{"formula": "InGaNAs", "sg": "P3m1", "xc": "MACE-MPA-0 (machine-learned potential)", "volume [Å³ per atom]": 20}
{"formula": "SnGeBi4Se4Te4", "case": "atomically thin sheet", "xc": "PBE+D3(BJ)", "remark": "doubtful", "VBM depth below vacuum [eV]": 4.9}